Computed values

Formula; Symmetry; System; Theory; Remark; Result
KRb₂AsCl₅F; I4mm; -; SCAN; doubtful: it includes the strain energy of another functional's geometry; heat of formation -1.9 eV atom⁻¹
CdZn2SSe2; Cm; -; PET-OMAD-S (machine-learned potential); -; softest optical mode frequency at q = 0 (negative if unstable) 50.67 cm⁻¹
AlGaPSb; R3m; Zn at the Al position, 1 in 7; GGA-PBE; -; "lattice constant a 4.096 angstrom; c lattice constant 20.58 angstrom; mean dopant-site bond length (CN = 4) 2.524 angstrom; ΔV/V (per-atom volumes) -0.707 %"
Ca₂BaSb₂; P3̄m1; (112̄0)-oriented surface, 7.6 Å film; LDA; -; "average nearest-neighbor distance 3.123 angstrom; film thickness t from the outermost nuclear positions 5.114 angstrom; shortest nearest-neighbor distance 3.022 angstrom"